compound	symmetry	system	functional	result
dreyerite (BiO4V)	-	biaxially strained by +0.75% in the (001) plane	HSE	theoretical smallest direct gap 3.958 eV; energy relative to the unstrained cell 0.897 meV/atom; mean in-plane stress, positive in tension 1.323 GPa
K2TlVSe4	I-42m	at 0.5 GPa	RS-DDH	theoretical smallest direct gap 2.406 eV
PtSiTi	No. 216	biaxially strained by -0.5% in the (001) plane	GW (G0W0 from r²SCAN)	theoretical smallest direct gap 2.351 eV
Cu3VS3Te	R3m	-	TPSSh	theoretical smallest direct gap 1.921 eV